[HSE06-D3(BJ)//r²SCAN+rVV10] chlorine-terminated Ge(110) surface, neutral Te atom on Ge's site, 1.36 nm² supercell (remark: r2SCAN+rVV10 missed its lab check; includes the strain of a crowded layer; the dopant has lost some of that site's bonds): E_seg(6→2), negative = favourable = -1.53 eV
[rev-vdW-DF2//r²SCAN+rVV10] clean (110)-oriented AlAs surface, neutral Si atom on As's site, 1.36 nm² supercell (remark: r2SCAN+rVV10 missed its lab check; includes a rearrangement of the surface): E_seg(6→2), negative = favourable = -0.12 eV